Calculated properties

Calculations on Li2ThAs2 in P-3m1, no. 164 with LDA+SOC yield a hole effective mass (harmonic mean over directions) of 0.411 m0. With r2SCAN meta-GGA, we obtain for Hf2FePtSb2 in I-42d, no. 122 (+1.2% biaxial strain in the (001) plane) (remark: doubtful) a hole effective mass (harmonic mean over directions) of 0.406 m0. Calculations on CaCO3 in Pmmn, no. 59 (on the lattice of SrCO3) with mTASK (remark: doubtful) yield a hole effective mass (harmonic mean over directions) of 2.045 m0. With vdW-DF2, we obtain for AlGaTe2 in Cm, no. 8 a hole effective mass (harmonic mean over directions) of 0.299 m0.